Calculated properties

compound & space group & system & method & result \\
\hline
laitakarite (Bi4Se3) & #166 & Cd(Bi) defect (3-fold site), 1 in 16 & r2SCAN+D3(BJ) & lattice parameter a 4.212 Å; c 41.37 Å; average distance from the dopant site to its 3 nearest neighbors 3.074 Å; volume change per atom -1.096 % \\
Br6 Cr1 Mg1 Rb1 & - & thin (11-20)-oriented layer, about 10 Å thick, with Cl for the outermost Br & DFT (PBEsol) & EA 5.30 eV \\
Ga4 Mg3 Zn1(100) & #71 & 4.5 Å film & DFT (r2SCAN) & average nearest-neighbor distance 2.648 Å; film thickness t from the outermost nuclear positions 3.064 Å; shortest interatomic contact 2.548 Å \\
Li2 S4 Sb1 Sc1 & #10 & - & DFT (PBEsol) & electron effective mass m* 0.68 m_e \\
Sr2ZrO4 & Pbam & P substituting for O (5-fold site), 1 in 16 & DFT (PBEsol) & total magnetic moment per cell 1 μB; maximum site-projected spin moment 0.512 μB \\
LiLaPtSn & F-43m & Pd substituting for Pt, 1 in 8 & DFT (PBEsol) & calculated largest eigenvalue gap in the neighborhood of the Fermi level 0.659 eV; calculated highest occupied to lowest unoccupied eigenvalue gap 0.659 eV \\
Ir5 Nb1 Ta4 & #123 & - & SG4 & N(E) within ~0.4 eV of EF 0.775 states/eV per atom \\
Bi1 Cu1 F2 S1(110) & #63 & 11.0 Å film & DFT (PBEsol) & EA 3.66 eV \\